formula  space group  case  functional  remark  result
aqueous complexation reaction [Cr(H2O)6]³⁺ + C5H7O2⁻ = [Cr(C5H7O2)(H2O)4]²⁺ + 2 H2O  -  ligand, in any protonation state: acetylacetonate  PBE0-D3(BJ)/SMD//B3LYP-D4 with 12 explicit outer waters  the same calculation in ωB97M-V/SMD missed its lab check; the method's mean absolute error on like measurements is 2.2 log units  binding constant expressed as log10 K at 25 °C 15.4
trigonal Pd2Al3  P-3m1, #164  D513 structure, in tension along [0001], other stresses relaxed  DFT (r2SCAN)  -  strain perpendicular to both the pulling direction and [2-1-10] at 1% axial extension -0.2 %; strain perpendicular to both the pulling direction and [2-1-10] at 2.5% axial extension -0.6 %; strain perpendicular to both the pulling direction and [2-1-10] at 5% axial extension -1.3 %; strain perpendicular to both the pulling direction and [2-1-10] at 7.5% axial extension -1.9 %; strain perpendicular to both the pulling direction and [2-1-10] at 10% axial extension -2.6 %; strain perpendicular to both the pulling direction and [2-1-10] at 12.5% axial extension -3.3 %
amorphous InGaZnO4 of low density (4.75 g/cm³)  -  O atom (bonded to 1 In, 1 Ga and 2 Zn; 2.61 Å from the defect) at an O vacancy (charge +2; the missing O was bonded to 1 In, 1 Ga and 2 Zn; nearest metals Zn at 2.0 Å, Ga at 2.1 Å, Zn at 2.1 Å, In at 2.9 Å and Zn at 3.1 Å)  DFT (r2SCAN)  not checked against measurements; a learned potential made the glass; without the cell's charged background, about 0.2 eV higher per unit of positive charge; with the core hole its sign may differ  initial-state chemical shift of the O 1s binding energy from its mean in the defect-free film 0.03 eV; O 1s BE shift (initial state only, same atom, defective minus pristine) -0.03 eV
a free-standing (100) film of 6 cation layers cut from antipolar orthorhombic (Pbca) HfO2  -  indexed on a 10.0 × 5.2 × 5.0 Å cell, with 2 NH3 taken up on each face per 26 Å² cell  r2SCAN+rVV10  not checked against measurements  ⟨dM–O⟩ for surface μ_4-O 2.18 Å; Bader partial charge averaged over surface oxygen atoms bridging 4 cations -1.34 e; avg. M–OH bond length (surface OH, bound to 2 cations) 2.15 Å; avg. OH Bader charge (at the surface, bound to 2 cations) -0.73 e
NH2/NH-terminated β-Si3N4(0001) (6.0 NH2 nm⁻², 6.0 NH nm⁻²)  -  band of the symmetric N-H stretch of weakly hydrogen-bonded NH2 bonded to Si (4 modes per cell) at the reacting site before the step N-H* + SiMe3(NMe2) → N-SiMe2(NMe2)* + CH4, A_cell = 1.5 nm²  rev-vdW-DF2  -  d_avg of the bonds involved in the stretching mode 1.021 Å
amorphous multicomponent oxide with In, Ga and Zn cations in a mole ratio of 1:3:2  -  Zn atom (neighbours O at 1.94, 1.97, 2.01 and 2.02 Å; nearest metal Ga at 3.17 Å; 5.7 Å from the defect) at an O vacancy holding one H (charge 0; as H on metal; the missing O was bonded to 1 In, 1 Ga and 2 Zn; nearest metals Ga at 1.6 Å, Zn at 1.9 Å, In at 2.6 Å, Zn at 2.6 Å and Zn at 3.6 Å)  HSE06 on r2SCAN geometries  a learned potential made the glass; it may ionize in a larger cell; this form is never the stable one in HSE06  atomic s spin population ρs in the PAW sphere 0.003 electrons; spin-up minus spin-down p occupancy of the atom's PAW sphere 0.002 electrons; l = 2 spin population in the atom's PAW augmentation sphere 0.001 electrons
OSG (SiCOH) with one methyl group per three Si atoms (modeled as Si30C10O55H30)  -  one CO molecule, guest at the saddle point, in the migration bottleneck of one glass model, centred 1.78 Å from the nearest atom before gas insertion, tightest contact O to H 2.46 Å  r2SCAN+rVV10  the glass is a bond-switching model; the gas only turns or shifts at the saddle; the top is approximate, as no saddle converged  net Bader charge on the molecule -0.01 e; molecular bond length 1.137 Å; maximum host-atom displacement 1.56 Å; ΔE_strain of the amorphous host 0.11 eV
Zn diffusion along the Σ9 (221)[1-10] symmetric tilt grain boundary in fcc Cu  -  -  DFT (r2SCAN)  this method missed its lab check  relative stability of substitutional Zn (energy above the lowest-energy Zn state there) 0.00 eV; relative energy of the substitutional Zn–vacancy pair on Cu sites, referenced to the most stable Zn state there 0.51 eV; relative energy of the Zn interstitial or interstitialcy, referenced to the most stable Zn state there 0.95 eV